Computed values

| crystal | system | functional | remark | result |
|---|---|---|---|---|
| a 6-layer stack of WS2 in AbA BcB CaC BcB CaC BcB stacking | sites lettered from the bottom, anions in capitals | rev-vdW-DF2 with spin-orbit coupling | not checked against measurements | Γ-point valence band edge referenced to the upper vacuum level -5.309 eV; share of the VBM partial charge density in layer 1 from the bottom 2 %; share of the VBM partial charge density in layer 2 from the bottom 13 %; share of the VBM partial charge density in layer 3 from the bottom 30 %; share of the VBM partial charge density in layer 4 from the bottom 30 %; share of the VBM partial charge density in layer 5 from the bottom 20 % |
| monolayer Al₂S₂Se in the α-In₂Se₃ structure with atomic sequence S–Al–S–Al–Se from bottom to top | polar form: fourfold metal down, structure: reversed, fourfold metal up, lattice of the polar form | r2SCAN+rVV10 | not checked against measurements | vacuum-aligned VBM at K (upper-side vacuum) -5.477 eV; conduction band edge at M with respect to the vacuum level above the slab -2.660 eV |
| a bilayer of HfSSe (S-Hf-Se from the bottom) in AbC BcA stacking | sites lettered from the bottom, anions in capitals | rev-vdW-DF2 | not checked against measurements | valence band edge Ev relative to the vacuum above the top surface -5.903 eV; CBM vs. vacuum (top surface) -5.337 eV |
| a 4-layer stack of GaSe in AbbA BccB CaaC BccB stacking | sites lettered from the bottom, anions in capitals | DFT-LDA | not checked against measurements | valence band edge Ev relative to the vacuum above the top surface -5.317 eV; CBM vs. vacuum (top surface) -4.134 eV |
| heterostructure of monolayer PtS₂ on polar monolayer CuGaP₂Se₆ | polar layer strained into a √3×√3 on 1×1 coincidence cell at 30° rotation, its side without copper facing PtS₂ and its dipole pointing the opposite way | rev-vdW-DF2 with spin-orbit coupling | not checked against measurements; the polarity is only the starting one, as the polar layer doesn't keep both | minus the ionization energy referenced to the upper vacuum level, at K of the folded supercell zone -5.478 eV; share of the VBM partial charge density in layer 1 from the bottom 98 %; share of the VBM partial charge density in layer 2 from the bottom 2 %; conduction band minimum relative to the vacuum above (at K in the supercell's folded zone) -4.882 eV; wavefunction weight on layer 1 from the bottom at the conduction band edge Ec 88 %; wavefunction weight on layer 2 from the bottom at the conduction band edge Ec 12 % |
| a parallel bilayer of GaSe-type AlSe on HfSe2 in AbC BccB stacking | sites lettered from the bottom, anions in capitals, strained to a common lattice | rev-vdW-DF2 | not checked against measurements | valence band edge Ev relative to the vacuum above the top surface -5.665 eV; CBM vs. vacuum (top surface) -5.139 eV |
| a bilayer of MoSSe (S-Mo-Se from the bottom) on MoSSe (Se-Mo-S from the bottom) in AbA BcB stacking | at +4% biaxial strain, sites lettered from the bottom, anions in capitals | DFT-LDA | not checked against measurements; rough, as the gap is nearly or fully closed | valence band edge Ev relative to the vacuum above the top surface -4.634 eV; CBM vs. vacuum (top surface) -4.506 eV |
| a 4-layer stack of GaS in AbbA BccB CaaC AccA stacking | sites lettered from the bottom, anions in capitals | rev-vdW-DF2 | not checked against measurements | valence band edge Ev relative to the vacuum above the top surface -5.935 eV; CBM vs. vacuum (top surface) -4.184 eV |
| pair of parallel-oriented MoSi₂N₄ septuple layers stacked AbBcBbA BcCaCcB from bottom to top | with +4% biaxial strain applied, stacking notation starts at the bottom, capitals mark anions | optB86b-vdW | not checked against measurements | valence band edge Ev relative to the vacuum above the top surface -5.061 eV; CBM vs. vacuum (top surface) -4.300 eV |
| pair of parallel-oriented WSi₂N₄ septuple layers stacked AbBcBbA BcCaCcB from bottom to top | with +4% biaxial strain applied, stacking notation starts at the bottom, capitals mark anions | rev-vdW-DF2 | not checked against measurements | valence band edge Ev relative to the vacuum above the top surface -4.857 eV; CBM vs. vacuum (top surface) -3.878 eV |
| monolayer GaInS₃ in the α-In₂Se₃ structure with atomic sequence S–Ga–S–In–S from bottom to top | polar form: fourfold metal down, structure: reversed, fourfold metal up, lattice of the polar form | HSE06 on r2SCAN+rVV10 geometries | not checked against measurements | valence band edge relative to the vacuum level above the top surface (at 0.36 of the distance from Γ to M) -6.260 eV; CBM at Γ vs. vacuum (top surface) -3.743 eV |
| bilayer of boron phosphide on WSSe (Se-W-S from the bottom) in AbA Cb stacking | registry given bottom first, anions in caps, strained to a shared lattice constant a | DFT-LDA | not checked against measurements | valence band edge Ev relative to the vacuum above the top surface -5.376 eV; CBM vs. vacuum (top surface) -4.562 eV |